Computed values

| formula | case | theory | remark | result |
|---|---|---|---|---|
| bare θ-TaN(0001), ending in Ta | O atom (in C6MoO6; bonded to C, and to 2 Ta of the surface; one of 2 alike) of reacted Mo(CO)6 (split into C5MoO5 (on Ta) and CO (on Ta)), surface coverage 1.12 nm⁻² | PBEsol ΔSCF on r2SCAN+rVV10 geometries | its lab check passed, but had no case like this; the surface is metastable, as it has a lower form; other products may be lower | core-level O 1s binding energy (from the Fermi level, calibrated to one measured line) 531.94 eV |
| (010)-oriented β-Ga2O3 with a hydroxylated surface (terminal OH: 5.8 × 10¹⁴ cm⁻², bridging OH: 5.8 × 10¹⁴ cm⁻²) | surface O atom (bonded to 2 Ga, and to Ga of the adsorbate; 1.8 Å below the adsorbate-free surface's top heavy atom) beside the adsorbed product of the step O-GaEt2* + H2O → O-GaEt(OH)* + C2H6 (earlier: GaEt3 binds at O-H and loses Et as C2H6), surface coverage 0.73 nm⁻² | HSE06 ΔSCF on r2SCAN+rVV10 geometries | its lab check passed, but had no case like this; the product may have lower forms | core-level O 1s binding energy (from the vacuum level of the adsorbate-free surface, calibrated to one measured line) 536.06 eV; core-level O 1s binding-energy shift (relative to the substrate's own line) 0.30 eV |
| bare (0001) β-Si3N4 | O atom (bonded to C, and to Si of the surface) of intact adsorbed HCOOH, surface coverage 0.67 nm⁻² | r2SCAN ΔSCF on r2SCAN+rVV10 geometries | its lab check passed, but had no case like this; the surface is metastable, as it has a lower form; at best metastable, as a reacted form is lower | core-level O 1s binding energy (from the vacuum level of the adsorbate-free surface, calibrated to one measured line) 537.48 eV |
| TiN(001)/a-HfO2/TiN(001) MIM structure | added O atom (bonded to 2 Hf at 1.95 to 2.03 Å and 1 Ti at 2.01 Å; 1.9 Å into the amorphous HfO2 from the electrode's outer plane) at interstitial O (1.9 Å into the amorphous HfO2 from the electrode's outer plane) in a stack | PBEsol ΔSCF on r2SCAN geometries | atoms' shifts narrowly missed their lab check; one small model of the interface; the stack has a lower, rebuilt form; includes a wider rearrangement of the stack; atoms move off their sites; the oxide's binding energies are probably too high | core-level O 1s binding energy (from the Fermi level, calibrated to one measured line) 530.86 eV |
| clean Ti(0001) | O atom (bonded to 3 Ti of the surface; one of 2 alike) of reacted RuO4 (split into ORu (on Ti) and 3 × O (on Ti)), surface coverage 0.84 nm⁻² | r2SCAN ΔSCF on r2SCAN+rVV10 geometries | its lab check passed, but had no case like this; other products may be lower | core-level O 1s binding energy (from the Fermi level, calibrated to one measured line) 530.42 eV |
| clean Cu2O(111) | O atom (bonded to C, and to Cu of the surface) of intact adsorbed acetic acid, surface coverage 0.81 nm⁻² | PBEsol ΔSCF on r2SCAN+rVV10 geometries | its lab check passed, but had no case like this; another termination may be more stable; the surface is metastable, as it has a lower form; includes a rearrangement of the slab | core-level O 1s binding energy (from the vacuum level of the adsorbate-free surface, calibrated to one measured line) 538.05 eV; core-level O 1s binding-energy shift (relative to the substrate's own line) 2.05 eV |
| hydroxylated monoclinic HfO2(001), with 7.6 bridging OH per nm² | surface O atom (bonded to 2 Hf, and to Hf of the adsorbate; accepting an H bond from O; 0.2 Å below the adsorbate-free surface's top heavy atom) beside intact adsorbed Hf(NMe2)4, coverage 0.95 per nm² | r2SCAN ΔSCF on r2SCAN+rVV10 geometries | its lab check passed, but had no case like this; at best metastable, as a reacted form is lower | core-level O 1s binding energy (from the vacuum level of the adsorbate-free surface, calibrated to one measured line) 535.28 eV; core-level O 1s binding-energy shift (relative to the substrate's own line) -0.02 eV; initial-state part of the O 1s shift (relative to the substrate's own line) -0.05 eV; final-state (screening) part of the O 1s shift (relative to the substrate's own line) 0.03 eV |
| α-Al2O3 (0001) (hydroxylated, bridging OH: 15.3 nm⁻²) | O atom (in a molecule with no bond to the surface; bonded to C; accepting 2 H bonds from O) of intact adsorbed butanal, surface coverage 0.73 nm⁻² | PBEsol ΔSCF on r2SCAN+rVV10 geometries | less sure, as electrons probably drifted into a level that the hole pulls down | core-level O 1s binding energy (from the vacuum level of the adsorbate-free surface, calibrated to one measured line) 536.70 eV; core-level O 1s binding-energy shift (relative to the substrate's own line) 2.36 eV |
| dimerized Si(100) (2×1) fully covered by OH/H pairs, one per dimer, with the OH groups in line along one side of the row | surface O atom (bonded to Si, and to Si of the adsorbate; level with the adsorbate-free surface's top heavy atom; one of 2 alike) beside the adsorbed product of the step O-H* + O-Si(SiCl3)Cl2* → (O)2Si(SiCl3)Cl* + HCl (earlier: Si2Cl6 binds at O-H and loses Cl as HCl; SiCl3 = trichlorosilyl), surface coverage 0.85 nm⁻² | HSE06 ΔSCF on r2SCAN+rVV10 geometries | its lab check passed, but had no case like this; the surface is metastable, as it has a lower form; the product may have lower forms | core-level O 1s binding energy (from the vacuum level of the adsorbate-free surface, calibrated to one measured line) 536.13 eV |
| MgO(111) after surface hydroxylation, with 13.1 OH/nm² in bridging positions | surface O atom (bonded to H and 3 Mg, and to Zn of the adsorbate; donating an H bond to O; 0.2 Å above the adsorbate-free surface's top heavy atom) beside intact adsorbed ZnEt2, surface coverage 1.09 nm⁻² | HSE06 ΔSCF on r2SCAN+rVV10 geometries | its lab check passed, but had no case like this | core-level O 1s binding energy (from the vacuum level of the adsorbate-free surface, calibrated to one measured line) 534.17 eV; core-level O 1s binding-energy shift (relative to the substrate's own line) 2.08 eV |
| fluorinated bixbyite Y2O3(111), with 3.1 bridging F per nm² | O atom (in CHO2; bonded to C, and to Y of the surface) of reacted HCOOH (split into CHO2 (on Y) and H (on O)), coverage 0.52 per nm² | PBEsol ΔSCF on r2SCAN+rVV10 geometries | its lab check passed, but had no case like this; other products may be lower | core-level O 1s binding energy (from the vacuum level of the adsorbate-free surface, calibrated to one measured line) 537.09 eV; core-level O 1s binding-energy shift (relative to the substrate's own line) 2.87 eV |
| clean C54-TiSi2(001) | O atom (in CH3O; bonded to C, and to Ti of the surface) of reacted SiMe3(OMe) (split into C3H9Si (on Si and Ti) and CH3O (on Ti)), surface coverage 0.64 nm⁻² | RPBE ΔSCF on r2SCAN+rVV10 geometries | its lab check passed, but had no case like this; the thin slab distorts; the surface is metastable, as it has a lower form; other products may be lower | core-level O 1s binding energy (from the Fermi level, calibrated to one measured line) 531.05 eV |
| hydroxylated monoclinic ZrO2(001), with 7.5 bridging OH per nm² | O atom (in C2H3O2; bonded to C, and to Zr of the surface) of reacted acetic acid (split into C2H3O2 (on Zr) and H (on O)), coverage 0.93 per nm² | HSE06 ΔSCF on r2SCAN+rVV10 geometries | its lab check passed, but had no case like this; other products may be lower | core-level O 1s binding energy (from the vacuum level of the adsorbate-free surface, calibrated to one measured line) 536.57 eV; core-level O 1s binding-energy shift (relative to the substrate's own line) 1.52 eV |
| ZnO(10-10) (wurtzite, clean surface) | surface O atom (bonded to 3 Zn, and to Si of the adsorbate; 0.2 Å above the adsorbate-free surface's top heavy atom) beside reacted SiMe3Cl (split into C3H9Si (on O) and Cl (on Zn)), surface coverage 0.75 nm⁻² | r2SCAN ΔSCF on r2SCAN+rVV10 geometries | its lab check passed, but had no case like this; other products may be lower | core-level O 1s binding energy (from the vacuum level of the adsorbate-free surface, calibrated to one measured line) 536.61 eV; core-level O 1s binding-energy shift (relative to the substrate's own line) 1.14 eV; initial-state part of the O 1s shift (relative to the substrate's own line) 0.69 eV; final-state (screening) part of the O 1s shift (relative to the substrate's own line) 0.45 eV |
| hydroxylated anatase TiO2(001), with 4.7 terminal OH per nm² | surface O atom (bonded to H and Ti, and to Al of the adsorbate; donating an H bond to O; level with the adsorbate-free surface's top heavy atom) beside the adsorbed product of the step O-H* + AlCl3 → O-AlCl2* + HCl, coverage 0.78 per nm² | PBEsol ΔSCF on r2SCAN+rVV10 geometries | its lab check passed, but had no case like this; the real surface's full reconstruction is left out; the product may have lower forms | core-level O 1s binding energy (from the vacuum level of the adsorbate-free surface, calibrated to one measured line) 537.72 eV; core-level O 1s binding-energy shift (relative to the substrate's own line) 2.03 eV |
| fully oxygen-covered TiN(111), with the O adatoms extending the N sublattice and a third of them carrying H | O atom (in a molecule with no bond to the surface; bonded to H and C; accepting an H bond from O, donating an H bond to O) of intact adsorbed MeOH, surface coverage 1.08 nm⁻² | r2SCAN ΔSCF on r2SCAN+rVV10 geometries | its lab check passed, but had no case like this; an idealized termination; the hole is probably overscreened in this small cell | core-level O 1s binding energy (from the Fermi level, calibrated to one measured line) 533.58 eV |
| amorphous InGaZnO4 surface with OH at an areal density of 6.9 nm⁻² | surface O atom (bonded to H and In, and to Sn of the adsorbate; donating an H bond to O; 0.2 Å above the adsorbate-free surface's top heavy atom) beside the adsorbed product of the step O-Sn(OMe)3* + H2O → O-Sn(OH)(OMe)2* + MeOH (earlier: Sn(OMe)4 monomer binds at O-H and loses OMe as MeOH), surface coverage 0.86 nm⁻² | PBEsol ΔSCF on r2SCAN+rVV10 geometries | its lab check passed, but had no case like this; one small patch, and a learned potential made the glass; the surface is metastable, as it has a lower form; the product may have lower forms | core-level O 1s binding energy (from the vacuum level of the adsorbate-free surface, calibrated to one measured line) 536.06 eV; core-level O 1s binding-energy shift (relative to the substrate's own line) 1.42 eV |
| bare Mo(110) | O atom (bonded to C and Ti, and to Mo of the surface; one of 2 alike) of intact adsorbed Ti(OiPr)4, coverage 0.65 per nm² | PBEsol ΔSCF on r2SCAN+rVV10 geometries | its lab check passed, but had no case like this | core-level O 1s binding energy (from the Fermi level, calibrated to one measured line) 531.81 eV |
| Ru(0001), with a quarter layer of O in hcp hollows (2×2) | O atom (bonded to W, and to Ru of the surface) of intact adsorbed WOCl4, coverage 0.99 per nm² | RPBE ΔSCF on r2SCAN+rVV10 geometries | its lab check passed, but had no case like this; at best metastable, as a reacted form is lower | core-level O 1s binding energy (from the Fermi level, calibrated to one measured line) 530.47 eV |
| amorphous SiO2 with 4.1 OH per nm² | O atom (in C12H28HfO4; bonded to C and Hf; O-C 1.41 Å, O-Hf 1.94 Å) of reacted Hf(OiPr)4 (split into C9H21HfO3 (on O) and C3H7O (on Si)), coverage 0.34 per nm² | r2SCAN ΔSCF on r2SCAN+rVV10 geometries | its lab check passed, but had no case like this; one small patch, and a learned potential made the glass; the surface is metastable, as it has a lower form; other products may be lower | core-level O 1s binding energy (from the vacuum level of the adsorbate-free surface, calibrated to one measured line) 535.71 eV; core-level O 1s binding-energy shift (relative to the substrate's own line) -2.49 eV; initial-state part of the O 1s shift (relative to the substrate's own line) -1.84 eV; final-state (screening) part of the O 1s shift (relative to the substrate's own line) -0.65 eV |
| clean In0.5Ga0.5As(110) | O atom (bonded to Ru, and to Ga and In of the surface) of intact adsorbed RuO4, surface coverage 0.69 nm⁻² | PBEsol ΔSCF on r2SCAN+rVV10 geometries | its lab check passed, but had no case like this; the alloy is an ordered stand-in; a bond of the surface opens; less sure, as electrons probably drifted into a level that the hole pulls down | core-level O 1s binding energy (from the vacuum level of the adsorbate-free surface, calibrated to one measured line) 535.33 eV |
| Ir(111), with a quarter layer of O in fcc hollows (2×2) | O atom (bonded to C; O-C 1.18 Å; one of 2 alike) of intact adsorbed dicobalt hexacarbonyl tert-butylacetylene, coverage 0.98 per nm² | r2SCAN ΔSCF on r2SCAN+rVV10 geometries | its lab check passed, but had no case like this; at best metastable, as a reacted form is lower | core-level O 1s binding energy (from the Fermi level, calibrated to one measured line) 531.10 eV |
| NH2-, OH- and NH-terminated amorphous Si2N2O (1.7, 3.4 and 3.4 per nm², respectively) | O atom (bonded to H and C; donating an H bond to O) of intact adsorbed hexafluoroacetylacetone (enol), surface coverage 0.85 nm⁻² | HSE06 ΔSCF on r2SCAN+rVV10 geometries | its lab check passed, but had no case like this; one small patch, and a learned potential made the glass; the surface is metastable, as it has a lower form; at best metastable, as a reacted form is lower | core-level O 1s binding energy (from the vacuum level of the adsorbate-free surface, calibrated to one measured line) 537.82 eV; core-level O 1s binding-energy shift (relative to the substrate's own line) 1.50 eV |
| hydroxylated hexagonal La2O3(0001), with 10.0 OH per nm² | surface O atom (bonded to 3 La, and to Al of the adsorbate; 0.3 Å below the adsorbate-free surface's top heavy atom) beside the adsorbed product of the step O-AlMeCl* + H2O → O-AlCl(OH)* + CH4 (earlier: AlMe2Cl monomer binds at O-H and loses Me as CH4), coverage 0.83 per nm² | r2SCAN ΔSCF on r2SCAN+rVV10 geometries | its lab check passed, but had no case like this; one of several forms of this termination; the surface is metastable, as it has a lower form; the product may have lower forms; a little less sure, as it converged slowly | core-level O 1s binding energy (from the vacuum level of the adsorbate-free surface, calibrated to one measured line) 532.82 eV |
| Si0.5Ge0.5(100)-(2×1):Cl with one Cl per dimer atom | O atom (in OH; bonded to H, and to Si of the surface) of reacted H2O2 (split into 2 × OH (on Si)), surface coverage 0.82 nm⁻² | r2SCAN ΔSCF on r2SCAN+rVV10 geometries | one random arrangement of the alloy; other products may be lower | core-level O 1s binding energy (from the vacuum level of the adsorbate-free surface, calibrated to one measured line) 537.89 eV |
| clean Rh(111) | O atom (in C3NiO3; bonded to C; O-C 1.17 Å; one of 2 alike) of the adsorbed product of the step Ni(CO)4 → Ni(CO)3* + CO*, surface coverage 1.01 nm⁻² | r2SCAN ΔSCF on r2SCAN+rVV10 geometries | its lab check passed, but had no case like this; the product may have lower forms | core-level O 1s binding energy (from the Fermi level, calibrated to one measured line) 531.24 eV |
| GaN(10-10), with one F on each top Ga and one H on each top N | O atom (in Cl2MoO2; bonded to Mo, and to Ga of the surface) of reacted MoO2Cl2 (turned into Cl2FMoO2 (with F from the slab, on F and Ga)), surface coverage 1.01 nm⁻² | r2SCAN ΔSCF on r2SCAN+rVV10 geometries | its lab check passed, but had no case like this; other products may be lower | core-level O 1s binding energy (from the vacuum level of the adsorbate-free surface, calibrated to one measured line) 537.02 eV |
| Pt(111) with one fcc-bound O atom per four top-layer Pt atoms (2×2 periodicity) | O atom (in C2H3O; bonded to C, and to Pt of the surface) of reacted acetic acid (split into C2H3O (on O and Pt) and OH (on Pt)), surface coverage 0.94 nm⁻² | PBEsol ΔSCF on r2SCAN+rVV10 geometries | other products may be lower | core-level O 1s binding energy (from the Fermi level, calibrated to one measured line) 530.97 eV |
| bare diamond(100), with symmetric dimers (2×1) | O atom (bonded to Mo) of intact adsorbed MoO2Cl2, coverage 0.99 per nm² | HSE06 ΔSCF on r2SCAN+rVV10 geometries | its lab check passed, but had no case like this; partly dissociated, with a bond stretched by over 18%; less sure, as electrons probably drifted into a level that the hole pulls down | core-level O 1s binding energy (from the vacuum level of the adsorbate-free surface, calibrated to one measured line) 536.61 eV |
| dimerized Ge(100) (2×1) fully covered by OH/H pairs, one per dimer, with the OH groups in line along one side of the row | surface O atom (bonded to H and Ge, and to Zr of the adsorbate; 0.1 Å above the adsorbate-free surface's top heavy atom) beside reacted ZrCl4 (split into Cl3HOZr (with OH from the slab, on O) and Cl (on Ge)), surface coverage 0.78 nm⁻² | r2SCAN ΔSCF on r2SCAN+rVV10 geometries | its lab check passed, but had no case like this; other products may be lower | core-level O 1s binding energy (from the vacuum level of the adsorbate-free surface, calibrated to one measured line) 536.99 eV |
| fluorinated rutile SnO2(110) surface (4.7 terminal F/nm², 4.7 bridging F/nm²) | O atom (in Cl2MoO2; bonded to Mo) of reacted MoO2Cl2 (turned into Cl2FMoO2 (with F from the slab, on F and Sn)), surface coverage 0.78 nm⁻² | PBEsol ΔSCF on r2SCAN+rVV10 geometries | its lab check passed, but had no case like this; other products may be lower | core-level O 1s binding energy (from the vacuum level of the adsorbate-free surface, calibrated to one measured line) 537.89 eV; core-level O 1s binding-energy shift (relative to the substrate's own line) -0.63 eV |